1. trigonal MgZnO2 [P3m1], Ga at the Zn position (GaZn) (site 2 of 2), with 12.5% gallium: DFT-PBE lattice parameter a 3.303 Å, cell parameter along the c axis 10.48 Å, mean dopant-site bond length (CN = 4) 1.925 Å, volumetric strain based on volume per atom 0.739 %